At the DFT (r2SCAN) level, Zr₂CoAu [Amm2] shows a largest sphere-integrated spin magnetic moment of 1.25 μ_B.
At the DFT (r2SCAN) level, Han blue (BaCuSi₄O₁₀) shows a valence-band hole effective mass within the ab plane of 48 mₑ.
According to r2SCAN+rVV10, C₈H₁₁N₄NaO₈ [P-1] has an electron effective mass me* along the a direction of 4.5 mₑ and a conduction-band effective mass at 11° from the c axis of 33 mₑ.
At the DFT (r2SCAN) level, NaUP3O11 [P21/c] shows a 6d orbital population per U atom (occupied states) of 1.7, a uranium 6d band centre (filled states only, valence band top at zero) of -3.28 eV, a 5f orbital population per U atom (occupied states) of 2.6, a uranium 5f band centre (filled states only, valence band top at zero) of -1.38 eV, a 3p orbital population per P atom (occupied states) of 1.1 and a phosphorus 3p band centre (filled states only, valence band top at zero) of -5.71 eV.